First-principles data

- clean Mo(211) surface after uptake of 12.4 Br atoms/nm², surface area of 0.97 nm² per cell: rev-vdW-DF2//r2SCAN+rVV10 (remark: a rebuilt layer, which a real surface needn't reach; r2SCAN+rVV10 missed its lab check on level shifts; r2SCAN+rVV10's magnetism here may be an artefact) electron work function 5.71 eV, modification-induced work function change, ΔΦ 1.36 eV
- isolated Mn adatom at the A-type step (square microfacet) of Zn(0001): transition-state theory on PBEsol with r2SCAN+rVV10's prefactor (remark: the same calculation in r2SCAN+rVV10 missed its lab check on barriers; the adatom is metastable, as it's lower once it enters or rearranges the surface) edge-diffusion jump rate per path along the base of the step at 25 °C 4.9e+10 s⁻¹, edge-diffusion jump rate per path along the base of the step at 100 °C 1.1e+11 s⁻¹
- F-terminated m-ZrO2(-111) (18.0 F nm⁻²), reaction Zr(dmae)2* + 2 F* → Zr vacancy + ZrF2(dmae)2(g) (dmae = 2-dimethylaminoethoxide) at a top Zr atom (originally bonded to 6 F; already out on the surface, 6.4 Å from its lattice site), for a reconstructed variant of the surface, lateral cell area 1.33 nm²: r2SCAN+rVV10 (remark: not checked against measurements; includes a rearrangement of the surface; the surface has many rebuilt forms, and lower ones may exist; the surface is metastable, as it has a lower form) desorption energy of the volatile etch product 4.07 eV
- vitreous TiO2, reaction Ti-O + H2S → Ti-SH + H-O of one molecule with one Ti-O bond, for cleavage of one 2.08 Å bond chosen for its low transition- and final-state energies, with attack on Ti bound to 5 O and the leaving O bridging 2 Ti at 143°: r2SCAN on r2SCAN+rVV10 geometries (remark: the same calculation in r2SCAN+rVV10 missed its lab check on reaction energies; a learned potential made the glass; other bonds change too; the search is unsure in glasses with a metal; the attacked bond doesn't fully break; includes a lasting rearrangement of the glass) reaction energy relative to the gas-phase molecule and the pristine glass (negative = exothermic) 0.36 eV